gallium at the coincidence-lattice interface of molybdenum (110) with the nitrogen-terminated (111) face of TiN (most stable site, one solute atom per 0.98 nm², matched at 14:13 surface cells, rotated by 0.8°, TiN strained by 0.2% and -2.7%) was studied in r2SCAN meta-GGA (remark: an idealized interface, with no sites tried inside the TiN), where its distance from the Ga solute to the nearest Mo atom equals 2.68 angstrom, its QTAIM charge of the Ga solute equals -0.26 e and its volume of the Voronoi polyhedron around the Ga solute equals 16.3 Å3.